NbAs (niobium arsenide) (No. 109), freestanding 1.13 nm (112) film, thickness: 10 atomic layers, non-equivalent faces, top termination: Nb, top-side adsorbate: H (ordered, 3.2 atoms/nm²), T = 300 K, J ∥ [11̄0], projection: atomic spheres
functional: DFT (r2SCAN)
remark: magnetic here, unlike the bulk, perhaps spuriously; functionals differ widely on its moments; very sensitive to the Fermi level
G_ads/G_total (ballistic, adsorbed H): 0.1 %
ballistic conductance projected onto layer 1 from the top (Nb), normalised to the total: 30.4 %
ballistic conductance projected onto layer 2 from the top (As), normalised to the total: 2.1 %
ballistic conductance projected onto layer 3 from the top (Nb), normalised to the total: 11.9 %
ballistic conductance projected onto layer 4 from the top (As), normalised to the total: 1.2 %
ballistic conductance projected onto layer 5 from the top (Nb), normalised to the total: 9.2 %

In interstitial near the amorphous HfO₂/amorphous In₃GaZn₂O₈ interface, 1.0 Å into the amorphous HfO2 from interface 1, bonded to 4 O at charge +3, bonded to 1 In + 3 O at charge +1
functional: HISS
remark: one site in one model; includes a wider rearrangement of the stack; not converged with the cell's size; the same calculation in HSE06 missed its lab check
E_t − E_v (+3/+1), a-In₃GaZn₂O₈: 2.28 eV

α-alumina, defect pair of substitutional Hf on the Al site and substitutional Ge on the Al site, charge -1, spin 1/2, about C3 symmetry, nucleus: Al with 6 O at 1.85 to 1.98 Å, 4.73 Å from the atom with the most spin, mean of 3 alike
functional: PBEsol on HSE06 geometries
remark: the isotropic part lacks core polarization
²⁷Al Fermi contact coupling A_iso: 7.64 MHz
b(²⁷Al) = (A_∥ − A_iso)/2: 0.36 MHz

initially bare InP(110), after adsorbing 5.4 I per nm², 1.47 nm² cell
functional: r²SCAN+rVV10
remark: a rebuilt layer, which a real surface needn't reach; this method missed its lab check on level shifts
valence band edge of the top half of the slab, referenced to the vacuum level: -6.27 eV
E_CBM − E_vac for the slab's top half: -4.88 eV

aqueous-phase reaction Si(OH)₃-Si(GeH₃)₃ + H2O (Si–Si cleavage, SiGe cluster model), direct mechanism in pure water, no adduct, 3 extra explicit H2O
functional: LC-ωPBE-D3(BJ)/SMD//B3LYP-D4
remark: this method missed its lab check; the change with temperature is unreliable
log10(k_Eyring/s⁻¹) per bond at 80 °C in pure water: -2.9
log10(k_Eyring/s⁻¹) per bond at 160 °C in pure water: -1.7

amorphous 1:2:1 indium-gallium-zinc oxide, Ga atom (bonded to 5 O; 3.61 Å from the defect) at an O vacancy (charge 0; the missing O was bonded to 1 In and 3 Ga; nearest metals Ga at 1.4 Å, In at 2.0 Å, Ga at 2.3 Å, Ga at 2.6 Å and Ga at 3.5 Å)
functional: DFT (r2SCAN)
remark: not checked against measurements; a learned potential made the glass; with the core hole its sign may differ
Ga 1s XPS binding energy shift (initial-state approximation) referenced to the mean of all Ga sites in the defect-free film: 0.31 eV
initial-state Ga 1s core-level shift (CLS) from the same atom's binding energy in the pristine structure: 0.08 eV

aqueous cleavage of the Si-Sb bond of SiH2(OH)-SbH2 (a cluster model of antimony-doped silicon) by OH⁻ with N(CH3)4⁺, 3 more waters included explicitly, 1 mol dm⁻³ etchant with its components already associated, proceeds directly with no adduct
functional: r²SCAN-D4/SMD//B3LYP-D4
remark: this method missed its lab check
Gibbs free energy of activation ΔG‡ at 25 °C for the greatest climb from the reactants or any previously reached minimum: 53.1 kJ/mol
decadic logarithm of the Eyring–Polanyi rate per bond in s⁻¹ at 25 °C with the pre-formed etchant complex at 1 mol dm⁻³: 3.5

SiH₃SiH₂SiH₂ on the Si-terminated (110) surface of Mo₃Si precovered with 7.4 Br/nm², simulation cell of 1.35 nm² in the surface plane
functional: optB88-vdW//rev-vdW-DF2
remark: the same calculation in rev-vdW-DF2 missed its lab check on clean surfaces; an adsorbate has partly split
change in E_ads with respect to the pristine surface (positive = less strongly bound): 1.86 eV

reaction Ni(iPr-dad)2* → Ni(iPr-dad)* + iPr-dad* on Al/Ni-terminated NiAl(110) precovered with 4.9 C2H5 per nm², 1.64 nm² cell, iPr-dad: 1,4-diisopropyl-1,4-diazabutadiene
functional: r²SCAN+rVV10//rev-vdW-DF2
remark: the same calculation in rev-vdW-DF2 missed its lab check on clean surfaces' barriers; a lower path may have been missed
activation energy (E_a) relative to the adsorbed reactant state: 2.50 eV
apparent activation energy relative to the gas-phase reactant: 1.72 eV

amorphous In-Ga-Zn oxide (In:Ga:Zn = 1:1:2), Ga atom (with a share of the trapped electrons; neighbours O at 1.91, 1.94 and 1.94 Å; nearest metal Ga at 2.44 Å; 1.54 Å from the defect) at an O vacancy holding one H (charge -1; as H on metal; the missing O was bonded to 2 Ga and 1 Zn; nearest metals Ga at 1.5 Å, Ga at 1.7 Å, Zn at 2.1 Å, Zn at 3.2 Å and Zn at 3.4 Å)
functional: r²SCAN ΔSCF
remark: not checked against measurements; a learned potential made the glass; metals trap two of the electrons, and in HSE06 such forms are almost never as stable as charge +1; without the cell's charged background, about 0.2 eV higher per unit of positive charge
Ga 2p core-level binding energy shift relative to the Ga average in the defect-free film: -0.48 eV

reaction CuCl* + Si(CH3)3* → Cu* + SiCl(CH3)3* on Cu(111)
functional: r²SCAN+rVV10//rev-vdW-DF2
remark: the same calculation in rev-vdW-DF2 missed its lab check; the path's real top is probably higher; only an estimate, as no saddle converged
E_a relative to separately adsorbed reactants: 1.64 eV

*CH₃CNCH₃ → *CH₃NCCH₂ + *H on Ni₂Al₃(101̄1) (Al-terminated)
functional: r²SCAN+rVV10//rev-vdW-DF2
remark: not checked against measurements
reaction energy for separately adsorbed reactants and products: -0.12 eV

interstitial O in amorphous In-Ga-Zn oxide (In:Ga:Zn = 4:1:1), at a site where it rests at charge 0 as a peroxide ion, with O bonded to In at 2.32 Å, In at 2.35 Å, Zn at 2.49 Å, and O bonded to In at 2.24 Å, In at 2.27 Å, In at 2.62 Å
functional: HISS
remark: a learned potential made the glass; not checked against measurements, and a related check on crystals missed; a single hole may be bound too weakly; one site in one model; includes a lasting rearrangement of the glass
defect correlation energy U_eff: -1.26 eV

Ni(tmeda)Cl₂/SiH₄ thermal ALD of NiSi on Ni/Si-terminated NiSi(010) (b < a < c setting), doses: 10 Pa for 2 s then 100 Pa for 10 s, with 5 s purges, tmeda: tetramethylethylenediamine
functional: a mean-field microkinetic model on rev-vdW-DF2 (worse than guessing on published processes)
remark: this model missed its lab check; growth from the precursor alone may be false; the model has no sink for the precursor's carbon, so any that stays limits growth; some by-products' volatility is assumed; saturation is unsure, as dense layers rebuild the surface; self-limited growth, off the film's composition; the amount may depend on the film's assumed reach
net areal density of Ni atoms added per cycle at 400 °C: 27 atoms/nm²
net areal density of Si atoms added per cycle at 400 °C: 53 atoms/nm²

initially bare amorphous HfO2, then modified (added HBr: 10.0 per nm²), recoil ejection of H3O from the surface, kick along the outward normal to the group H3O as a whole, which has no covalent bonds to the surface and whose O lies 1.36 Å below the highest atom, 1.19 nm² cell at 0 K
functional: r²SCAN molecular dynamics
remark: not checked against measurements; a learned potential made the glass
estimated kinetic energy of outward center-of-mass motion of escaped H₃O for a recoil of 6.074 eV: 0.09 eV
estimated kinetic energy of outward center-of-mass motion of escaped H₃O for a recoil of 6.408 eV: 0.42 eV
estimated kinetic energy of outward center-of-mass motion of escaped H₃O for a recoil of 7.945 eV: 1.96 eV

Ge (germanium), defect pair of a Sn substitutional and a N substitutional, lowest-energy configuration for each charge state
functional: hybrid DFT (HSE06)
lowest principal value of the elastic dipole tensor for q = +1, E_F = E_VBM (positive = expansive): -7.2 eV
elastic dipole P_mid (intermediate eigenvalue, positive for outward expansion of the crystal), charge +1, E_F = VBM: -7.2 eV
maximum eigenvalue of the elastic dipole tensor P_ij for q = +1 and E_F = E_VBM (positive = expansive): -6.3 eV

the reaction Rh(Me-amd)(CO)2* → Rh(CO)2* + Me-amd* on Rh(111) precovered with 10.2 H per nm², 1.57 nm² cell, Me-amd: N,N'-dimethylacetamidinate
functional: harmonic transition-state theory on r²SCAN+rVV10//rev-vdW-DF2
remark: the same calculation in rev-vdW-DF2 missed its lab check on clean surfaces' barriers; a ligand is bound by another atom than usual; the barrier may be far too high, as the path may not begin at the reactant's lowest pose; DFT didn't follow the whole path; the slab's lower magnetic state isn't used; may be too fast, as any rise to the separated fragments isn't counted
log10 of the rate constant of the forward reaction in s⁻¹ at 200 °C: 8.8
log10 of the rate constant of the forward reaction in s⁻¹ at 300 °C: 9.4
log10 of the rate constant of the forward reaction in s⁻¹ at 400 °C: 9.9

a-In-Zn-O (cation ratio In:Zn = 1:5), O atom (neighbours Zn at 1.94 Å (which has 4 O), Zn at 1.95 Å (3 O), Zn at 2.02 Å (4 O), Zn at 2.11 Å (4 O); 3.54 Å from the defect) at an O vacancy holding one H (charge -1; as H on metal; the missing O was bonded to 1 In and 3 Zn; nearest metals Zn at 1.9 Å, Zn at 2.0 Å, Zn at 2.1 Å, In at 2.6 Å and Zn at 3.1 Å)
functional: HSE06 on r²SCAN geometries
remark: such values missed their lab check; a learned potential made the glass; metals trap two of the electrons, and in HSE06 such forms are almost never as stable as charge +1
¹⁷O quadrupolar coupling constant C_Q: -2.16 MHz
η_Q: 0.69

the gas-phase dissociation SbH(tBu)2 → SbH(tBu) + tBu
functional: ωB97M-V//ωB97X-D3(BJ)
remark: not checked against measurements
bond dissociation energy (BDE) at 0 K: 2.02 eV

wurtzite GaN (P63mc), Ca on Ga's site next to Mg on Ga's site, charge 0, spin 1, about C1 symmetry, nucleus: Ga with 4 N at 1.92 to 1.96 Å, 4.02 Å from the atom with the most spin
functional: DD-PBE0 on HSE06 geometries
C_Q(⁶⁹Ga): 19.5 MHz
net spin within the atom's Voronoi cell: -0.007 electrons

Ni2Si (Pnma), interstitial O next to a vacancy of Si
functional: LAK + defect scattering theory
remark: not checked against measurements
average residual resistivity per at.% over crystal directions, dilute limit: 36.1 μΩ cm per at.%

the reaction Ir(hfac)(CO)2* + H* → Ir(CO)2* + Hhfac* on Ir(100), Hhfac: hexafluoroacetylacetone (enol), hfac: hexafluoroacetylacetonate
functional: harmonic transition-state theory on r²SCAN+rVV10//rev-vdW-DF2
remark: the same calculation in rev-vdW-DF2 missed its lab check on barriers; the saddle is only one stage's, and another may be higher; the barrier may be too low, as DFT didn't follow the whole path; DFT didn't follow the whole path
log10(k_f/s⁻¹) at 200 °C, per site at unit coverages: 2.4
log10(k_f/s⁻¹) at 300 °C, per site at unit coverages: 4.3
log10(k_f/s⁻¹) at 400 °C, per site at unit coverages: 5.7
log10 k_b (s⁻¹ per site, unit coverages) at 300 °C: 0.1

4H-SiC (P63mc), Al on Si's site next to a vacancy of C, 4H polytype, charge -1, Cs symmetry
functional: DFT (r2SCAN)
remark: the ground state's spin is unsure
average Al–C bond length over 3 bonds to the defect Al: 1.995 Å
net integrated spin magnetization: 0 Bohr magnetons

Mn substituting for Si at the (101) twin boundary in C54 TiSi2, substituting for Si 2.0 Å from the boundary plane, one solute atom per 0.80 nm², with a the shortest axis and c the longest
functional: DFT (r2SCAN)
remark: not checked against measurements
energy of the segregated solute minus that of the solute on a substitutional site in bulk TiSi₂: -0.56 eV